First-principles data

crystal	symmetry	functional	result	measured
delta′-Ti₂N	I4₁/amd	r2SCAN	ρ 4.83 g cm⁻³; decomposition energy ΔE_d (compound minus competing phases) 16 meV per atom; E_coh 6.16 eV atom⁻¹; total DOS at the Fermi energy 0.41 per eV per atom	Ti2N (P42/mnm): density = 4.91 g/cm³ (X-ray density)
orthorhombic CrB(010)/cubic LaTe(100) interface, lattice match 2	-	r²SCAN+rVV10	work per unit area to separate the interface into two free surfaces 2.27 J m-2; shortest interfacial contact distance 2.29 Å; work function of CrB minus that of LaTe 1.56 eV	-